Calculated properties

- GaAs (space group F-43m) doped with 6.9×10²⁰ cm⁻³ Hf occupying 3.12% of the Ga sublattice, periodic charge-neutral doping, pristine r2SCAN lattice constants, SOC not included: r2SCAN (remark: not checked against measurements; dopant states pin the Fermi level, so the carrier count is an estimate) undoped-host L-valley offset EL − Ec 0.409 eV, conduction valley shift (EL − Ec)_doped − (EL − Ec)_undoped -0.009 eV
- GaAs (space group F-43m) doped with 3.4×10²⁰ cm⁻³ Zr occupying 1.56% of the Ga sublattice, periodic charge-neutral doping, pristine r2SCAN lattice constants, SOC not included: r2SCAN (remark: not checked against measurements; dopant states pin the Fermi level, so the carrier count is an estimate) undoped-host L-valley offset EL − Ec 0.410 eV, conduction valley shift (EL − Ec)_doped − (EL − Ec)_undoped -0.011 eV